Simulation summary

Compound; Space group; Case; Functional; Remark; Result
HfZr5N6; P-6m2; neutral Hf vacancy, 48-atom cell; r2SCAN+SOC; -; density of states within about 0.4 eV of the Fermi level 0.255 states/eV per atom
Sc₃Zr₂N₄; R3̄m; (101̄1)-oriented surface, 5.5 Å film; DFT-LDA; doubtful: it includes the strain energy of another functional's geometry; surface energy 2.86 J/m²
6R-TaS₂; -; point defect Si_S (site 3 of 4), 1 in 16; vdW-DF2; doubtful: this method may have relaxed the cell to another structure than the given one; density of states within about 0.4 eV of the Fermi level 0.522 states/eV per atom
TiNbZnSn; Pmmm; point defect V_Sn⁰, 32-atom cell, from the pure elements; BEEF-vdW; doubtful: it includes the strain energy of another functional's geometry; formation energy 2.42 eV
ZnGa₂S₂Te₂; P1; point defect Ga_Zn⁰, 35-atom cell, from the pure elements; DFT-LDA; doubtful: it includes the strain energy of another functional's geometry; formation energy 0.97 eV
Ga₈Se₅S₃; P3m1; point defect Sn_Ga (site 2 of 8), 1 in 24; r2SCAN+D3(BJ); doubtful; computed widest gap near the Fermi level 0.765 eV
NaGaO₂; I4̄2d; (110)-oriented surface, 5.5 Å film; DFT (PBEsol); -; surface energy 1.13 J/m²
LiYS2; I41/amd; -; PET-OMAD-S (machine-learned potential); -; volume 19.8 Å³ per atom
BaNiGe; Pnma; (100)-oriented surface, 8.8 Å film; r2SCAN meta-GGA; -; surface energy 0.78 J/m²
LaIrGe₂Si; I4mm; -; r2SCAN meta-GGA; -; density of states within about 0.4 eV of the Fermi level 0.302 states/eV per atom
MnGa4; R-3m; W substituting for Mn, 1 in 6; DFT (PBEsol); -; "density of states within about 0.4 eV of the Fermi level 0.372 states/eV per atom; spin polarisation near the Fermi level 4.16 %; net spin moment of the cell 0.812 μB; largest spin moment on one atom 0.963 μB"
KC₂N₅H₄O₆; P1; two-dimensional structure, 2 layers; r2SCAN+rVV10; doubtful; electron affinity 3.45 eV